Calculated properties

1. Mo(110) surface reaction C4(star, ad) → CCC(ad) + C(ad), star-C4: three bare carbon atoms around a fourth: optB88-vdW//rev-vdW-DF2 (remark: the same calculation in rev-vdW-DF2 missed its lab check) activation energy (E_a) relative to the adsorbed reactant state 0.28 eV
2. conversion of the ring substituent C(CH)(CH2) to C(C)(CH2) in adsorbed cyclo[C(C(CH)(CH2))CH(O)CHC(C)CHCH], with release of H* onto Ru(0001): rev-vdW-DF2 (remark: this method missed its lab check) activation energy (E_a) relative to the adsorbed reactant state 0.43 eV